Calculated properties

| Crystal | System | Theory | Remark | Result |
|---|---|---|---|---|
| decomposition of adsorbed Ru(CH2CHCHCH2)(CO) to adsorbed Ru(CO) and adsorbed CH2CHCHCH2 on the Ru(0001) surface | - | rev-vdW-DF2 | this method puts whole depositions too far uphill | energy change of the surface reaction, each species adsorbed on its own 0.16 eV |
| dissociation of adsorbed SiHF into SiH* and F* on Si-terminated TaSi2(10-12) | - | rev-vdW-DF2 | not checked against measurements; the surface itself rearranges | energy change of the surface reaction, each species adsorbed on its own 0.04 eV |
| AlH2(CH3)* fragmentation step giving AlH2* + CH3* on a CoAl(110) slab with an Al/Co mixed termination | - | RPBE//rev-vdW-DF2 | this method puts whole depositions too far uphill | energy change of the surface reaction, each species adsorbed on its own 0.87 eV |
| amorphous SiO2 film surface with an areal OH density of 4.1/nm² | reaction O-[C6H15Si]* + Hf(NMe2)4 → O-Hf(NMe2)3* + [C6H15Si]NMe2 (Hf(NMe2)4 = tetrakis(dimethylamido)hafnium) at a full inhibitor layer of butyl(dimethylamino)dimethylsilane (bound by SiMe2(nBu)(NMe2) + H* → SiC6H15* + C2H7N; 2.1 per nm²), less one molecule per cell,, in-plane cell area 1.45 nm² | HSE06-D3(BJ)//r²SCAN+rVV10 | not checked against measurements; one patch of a glass that a learned potential made; the slab has a lower form | reaction energy with the products still adsorbed, referenced to the separated reactants -0.57 eV; overall energy change of reaction from isolated reactants to isolated products -0.11 eV |
| reaction SiI2* → SiI* + I* on Si-terminated ZrSi2(021) (axes c < a < b) | - | r²SCAN+rVV10//rev-vdW-DF2 | not checked against measurements | energy change of the surface reaction, each species adsorbed on its own -1.22 eV |
| I-elimination step SiI3N(C(CH3)(NCH3))(CH3)(ad) → SiI2N(C(CH3)(NCH3))(CH3)(ad) + I(ad) on the Ru/Si termination of CsCl-structure RuSi(110) | - | r²SCAN+rVV10//rev-vdW-DF2 | not checked against measurements; a lower, chelated state may have been missed | energy change of the surface reaction, each species adsorbed on its own -2.21 eV |
| reaction Ni(EtCp)* → Ni* + (EtCp)* on Ni(111) | - | rev-vdW-DF2 | this method puts whole depositions too far uphill | energy change of the surface reaction, each species adsorbed on its own 0.25 eV |
| amorphous Al2O3 film surface with an areal OH density of 7.2/nm² | reaction MoCl5 → MoCl4* + Cl* at a full inhibitor layer of hexafluoroacetylacetone (enol) (bound by Hhfac + OH* → C5HO2F6* + H2O; 2.7 per nm²), less one molecule per cell,, in-plane cell area 1.11 nm² | HSE06-D3(BJ)//r²SCAN+rVV10 | not checked against measurements; in the adsorbed product the ligand only bridges to the surface; one patch of a glass that a learned potential made; the slab has a lower form | reaction energy with the products still adsorbed, referenced to the separated reactants -0.48 eV |
| Si3N4 glass | reaction Si-N + HF → Si-F + H-N of one molecule with one Si-N bond, representative scissile bond of 1.74 Å, attacked Si center 4-fold coordinated by N, departing N 3-fold by Si, angled 109° and 130° from that bond | r²SCAN on r²SCAN+rVV10 geometries | the same calculation in r2SCAN+rVV10 missed its lab check on reaction energies; a learned potential made the glass; the molecule splits at another bond first; the attacked bond doesn't fully break | reaction energy ΔE referenced to the isolated molecule and the bare glass, negative if favorable 0.40 eV |
| reaction between adsorbed IrCl(CO)3 and one hydrogen adatom yielding surface-bound Ir(CO)3 and HCl on the Si-terminated (011) face of IrSi (axes chosen so that b < a < c) | - | r²SCAN+rVV10//rev-vdW-DF2 | this method puts whole depositions too far uphill | energy change of the surface reaction, each species adsorbed on its own 0.63 eV |
| AlH2(N(CH3)3)(ads) → AlH(N(CH3)3)(ads) + H(ads) on Ir(111) | - | optB88-vdW//rev-vdW-DF2 | this method puts whole depositions too far uphill; a bond is so stretched that an adsorbate may be little more than its pieces | energy change of the surface reaction, each species adsorbed on its own -0.03 eV |
| bare TiN(100) | reaction [C2H6N]* + Ru(EtCp)2 → EtCp* + [C2H6N]Ru(EtCp) (Ru(EtCp)2 = bis(ethylcyclopentadienyl)ruthenium) at a full inhibitor layer of bis(dimethylamino)dimethylsilane (bound by SiMe2(NMe2)2 → SiC4H12N* + C2H6N*; 1.1 per nm²), less one molecule per cell,, 1.78 nm² cell | optB88-vdW//r²SCAN+rVV10 | not checked against measurements; the separated products may be too high | overall energy change of reaction from isolated reactants to isolated products 2.23 eV |
| loss of one H atom from adsorbed SiH2 to the surface, forming SiH* and H*, on Si-terminated MoSi2(112) in the tetragonal phase | - | RPBE//rev-vdW-DF2 | not checked against measurements; the surface itself rearranges | energy change of the surface reaction, each species adsorbed on its own -0.25 eV |
| amorphous Ta2O5 film surface with an areal OH density of 4.7/nm² | reaction OH* + aniline → NHPh* + H2O, in-plane cell area 1.27 nm² | optB88-vdW//r²SCAN+rVV10 | not checked against measurements; one patch of a glass that a learned potential made; the slab has a lower form | reaction energy with the products still adsorbed, referenced to the separated reactants -0.50 eV; overall energy change of reaction from isolated reactants to isolated products 0.10 eV; reaction energy for desorption of the gaseous product 0.60 eV |
| the reaction SiH2CH3* → SiHCH3* + H* on Si-terminated tetragonal WSi2(112) | - | rev-vdW-DF2 | not checked against measurements | energy change of the surface reaction, each species adsorbed on its own -0.41 eV |
| bond-breaking step HCOOH* → HCOO* + hydrogen adatom on rhodium (111) with a preadsorbed CH3C density of 4.0 nm⁻² | slab cell with a surface area of 1.01 nm² | optB88-vdW//rev-vdW-DF2 | not checked against measurements | energy change of the surface reaction, each species adsorbed on its own -0.64 eV |
| reaction SiHN(C(CH3)(NCH3))(CH3)* → Me-amd* + SiH* on Sc/Si-terminated ScSi(010) (axes c < a < b) | Me-amd: N,N'-dimethylacetamidinate | rev-vdW-DF2 | not checked against measurements; the program warned about an electronic state | energy change of the surface reaction, each species adsorbed on its own -1.09 eV |
| amorphous HfO2 | reaction Hf-O + H2 → Hf-H + H-O of one molecule with one Hf-O bond, at one 1.92 Å bond picked for a low transition state, with the attacked Hf bonded to 7 O, and the leaving O to 2 Hf at an angle of 113° to the bond | r²SCAN on r²SCAN+rVV10 geometries | the same calculation in r2SCAN+rVV10 missed its lab check on reaction energies; a learned potential made the glass; other bonds change too; the search is unsure in glasses with a metal; the attacked bond doesn't fully break | reaction energy ΔE referenced to the isolated molecule and the bare glass, negative if favorable 0.41 eV |
| H-terminated Si(110) (one H per surface Si atom) | etch step (*Si)SiF3 + HF(g) + HF(g) → *SiH + HF(g) + SiF4(g) (HF breaking the last Si-Si back bond, with a second HF as the proton's relay; once the site has reacted with 2 HF), A_cell = 1.25 nm² | rev-vdW-DF2//r²SCAN+rVV10 | not checked against measurements; may include the relief of strain in an etched pit | relative energy of the separated products (separated reactants = 0) -2.44 eV; energy of reaction from infinitely separated reactants to surface-bound products prior to desorption -2.84 eV; combined desorption energy of the two volatile products 0.40 eV |
| the reaction Al(N(CH3)2)3I* → Al(N(CH3)2)2I* + N(CH3)2* on Al-terminated Al3Ti(110) | - | optB88-vdW//rev-vdW-DF2 | this method puts whole depositions too far uphill | energy change of the surface reaction, each species adsorbed on its own -0.95 eV |
| amorphous TiO2 with 4.1 OH per nm² | reaction MoCl5 → MoCl4* + Cl* at a full inhibitor layer of 3-hexyne (bound by hexyne + H* → C6H11*; 2.7 per nm²), 1.46 nm² cell | HSE06-D3(BJ)//r²SCAN+rVV10 | not checked against measurements; one patch of a glass that a learned potential made | reaction energy with the products still adsorbed, referenced to the separated reactants -0.93 eV |
| Mo(110) whose terrace holds 3.6 F atoms per nm² | etch step *MoF2 + *F → MoF3(g) (the Mo is an adatom, and takes F from the terrace), 1.12 nm² slab cell | RPBE//r²SCAN+rVV10 | not checked against measurements; the open-shell product is less sure | reaction energy including product desorption 3.38 eV |
| reaction HCl* + O* → OH* + Cl* on Ni/Si-terminated NiSi(010) (axes b < a < c) | - | RPBE//rev-vdW-DF2 | not checked against measurements | energy change of the surface reaction, each species adsorbed on its own -1.06 eV |
| Cu (111), bare | reaction [C6H5S]* + HfCp(NMe2)3 → NMe2* + [C6H5S]Hf(C5H5)(NMe2)2 (HfCp(NMe2)3 = (cyclopentadienyl)tris(dimethylamido)hafnium) at a full inhibitor layer of benzenethiol (bound by PhSH → C6H5S* + ½ H2; 5.4 per nm²), less one molecule per cell,, in-plane cell area 1.48 nm² | rev-vdW-DF2//r²SCAN+rVV10 | not checked against measurements; a surface atom is drawn up, over an unknown barrier; the separated products may be too high | overall energy change of reaction from isolated reactants to isolated products 2.46 eV |
| WOCl* → WCl* + O* on W(110) | - | rev-vdW-DF2 | this method puts whole depositions too far uphill | energy change of the surface reaction, each species adsorbed on its own 0.06 eV |
| SiClN(CH3)2* → N(CH3)2* + SiCl* on Si-terminated NbSi2(10-12) | - | rev-vdW-DF2 | not checked against measurements | energy change of the surface reaction, each species adsorbed on its own -0.35 eV |
| dissociation of adsorbed AlBrI into adsorbed AlI and an adsorbed Br atom on Al-terminated γ-TiAl(110) | - | r²SCAN+rVV10//rev-vdW-DF2 | this method puts whole depositions too far uphill; the slab's lower magnetic state isn't used | energy change of the surface reaction, each species adsorbed on its own 0.25 eV |
| dissociation of adsorbed CH3CH2CH3 into CH3CH2CH2* and H* on Si-terminated NiSi2(111) | - | optB88-vdW//rev-vdW-DF2 | not checked against measurements | energy change of the surface reaction, each species adsorbed on its own -0.37 eV |
| hydroxylated monoclinic ZrO2(001), with 7.5 bridging OH per nm² | reaction O-H* + O-Hf(NMe2)3* → (O)2Hf(NMe2)2* + HNMe2 (later ligand exchange; following O-H* + Hf(NMe2)4 → O-Hf(NMe2)3* + HNMe2; the grafted Hf is bonded to two O and one OH of the surface), 1.07 nm² cell | rev-vdW-DF2//r²SCAN+rVV10 | not checked against measurements | best-site reaction energy, products separated 0.43 eV |
| the reaction Ni(CH3CH(CH2)CH3)Cl* + H* → NiCl* + CH3CH(CH3)CH3* on Al/Ni-terminated NiAl(110) | - | RPBE//rev-vdW-DF2 | this method puts whole depositions too far uphill | energy change of the surface reaction, each species adsorbed on its own -0.56 eV |
| surface reaction SiH2Cl2* → SiHCl2* + H* on the silicon-terminated (111) face of C54-phase TiSi2 at an initial N(CH3)2 coverage of 3.7 per nm² | slab cell with a surface area of 1.36 nm² | rev-vdW-DF2 | not checked against measurements; an adsorbed state may be short-lived; it may split as it lands; the layer rearranges into a higher form than its reference, and a lower one may exist | energy change of the surface reaction, each species adsorbed on its own -0.47 eV |
| reaction Ta(N(CH3)2)4(NH)* → Ta(N(CH3)2)3(NH)* + N(CH3)2* on N-terminated ε-TaN(10-11) | - | r²SCAN+rVV10//rev-vdW-DF2 | this method puts whole depositions too far uphill | energy change of the surface reaction, each species adsorbed on its own -2.11 eV |